DFT results

When an In atom (bonded to 5 O; 3.72 Å from the defect) at interstitial H (charge -1; as H on metal; nearest metals In at 1.9 Å, In at 2.0 Å, In at 3.6 Å, In at 3.7 Å and In at 3.7 Å) in a-InGaZnO₄ (low density, 5.53 g/cc) is calculated with LAK on r2SCAN geometries (remark: such values missed their lab check, which had only other elements; a learned potential made the glass; usually not the lowest form at this charge), the quadrupole coupling C_Q of ¹¹⁵In is -277 MHz.